First-principles data

Si2CGe in P3m1, neutral missing C atom (VC), 36-site supercell
functional: DFT (PBEsol)
DOS within ~0.4 eV of EF: 0.197 states/eV per atom

D023 HfAl3, Ta replacing Hf (TaHf), dopant: Ta, 25%
functional: DFT-LDA
DOS within ~0.4 eV of EF: 0.325 states/eV per atom

Mo5As4 in I4/m
functional: DFT (PBEsol)
DOS within ~0.4 eV of EF: 0.490 states/eV per atom

Sn2Ge3 in Cm
functional: r2SCAN meta-GGA
DOS within ~0.4 eV of EF: 0.043 states/eV per atom

TaRu3 in Pm-3m, neutral missing Ta atom (VTa), 32-site supercell
functional: rSCAN
DOS within ~0.4 eV of EF: 1.104 states/eV per atom

VMo3N4 in P-3m1, Ti replacing vanadium (Ti_V), 1 out of 4
functional: DFT (PBEsol)
DOS within ~0.4 eV of EF: 0.412 states/eV per atom

Ti3WC2 in Ima2, neutral Ti-on-W antisite defect (TiW), 24-site supercell
functional: DFT (PBE)
DOS within ~0.4 eV of EF: 0.660 states/eV per atom

WMoAl10 in P312, neutral W-on-Al antisite (site 4 of 5), 36-atom cell
functional: DFT (PBEsol)
DOS within ~0.4 eV of EF: 0.292 states/eV per atom

Zr4Co7Ge6 in Im-3m, Hf replacing Zr (HfZr), dopant: Hf, 12.5%
functional: DFT (PBEsol)
DOS within ~0.4 eV of EF: 0.541 states/eV per atom

A15 Nb3Sn in Pm-3n, Zn replacing Sn (ZnSn), dopant: Zn, 25%
functional: DFT-LDA
DOS within ~0.4 eV of EF: 1.262 states/eV per atom

HfMoCN in P3m1, Sn replacing Hf (SnHf), 1 out of 9
functional: DFT (PBEsol)
remark: doubtful: the average over energy may be far from the value at the Fermi level itself, and can even change the other way
DOS within ~0.4 eV of EF: 0.363 states/eV per atom

CaCu5-type LaCu5, Sr replacing La (SrLa), 1 out of 6
functional: DFT (PBE)
DOS within ~0.4 eV of EF: 0.576 states/eV per atom

Sr2TiFeO6 in P4/mmm, Pt substituting for Ti, 1 in 4
functional: DFT (PBEsol)
DOS within ~0.4 eV of EF: 0.165 states/eV per atom
spin polarisation of the electronic states near the Fermi level: -33.78 %
maximum local spin moment: 2.821 μB

Ta2WMo2C5 in P3m1, Fe substituting for W, 1 in 4
functional: vdW-DF-cx
DOS within ~0.4 eV of EF: 0.378 states/eV per atom

Na5Cd2As3 in I4/mmm, neutral missing Cd atom (VCd), 30-site supercell
functional: DFT (PBEsol)
DOS within ~0.4 eV of EF: 0.407 states/eV per atom

Al2GeI2, P replacing Ge (PGe) in a sheet, 1 out of 7
functional: DFT-LDA
DOS within ~0.4 eV of EF: 0.218 states/eV per atom

PbGe in F-43m, Bi replacing Pb (BiPb), dopant: Bi, 25%
functional: RPBE
DOS within ~0.4 eV of EF: 0.287 states/eV per atom

Se in Pbam
functional: WC
DOS within ~0.4 eV of EF: 0.499 states/eV per atom

Na2Re2AsP in P4mm, Te replacing P (TeP), biaxial ε∥ = +3% on (001), doping level 1/4
functional: DFT (PBE)
DOS within ~0.4 eV of EF: 0.470 states/eV per atom

ordered Sn1.5Ge0.5C in P3m1, B replacing C (BC) (site 1 of 4), dopant: B, 25%
functional: LDA (VWN)
DOS within ~0.4 eV of EF: 0.180 states/eV per atom

Ti3WCN in Imm2, Mo replacing W (MoW), dopant: Mo, 12.5%
functional: r2SCAN meta-GGA
DOS within ~0.4 eV of EF: 0.465 states/eV per atom

YTi2Ga4 in I4/mmm, Si substituting for Ga, 1 in 16
functional: DFT (PBEsol)
DOS within ~0.4 eV of EF: 0.781 states/eV per atom

TiMoN2 in P-3m1
functional: vdW-DF-C09
DOS within ~0.4 eV of EF: 0.339 states/eV per atom

Ga2GeSe in R3m
functional: r2SCAN+rVV10
DOS within ~0.4 eV of EF: 0.131 states/eV per atom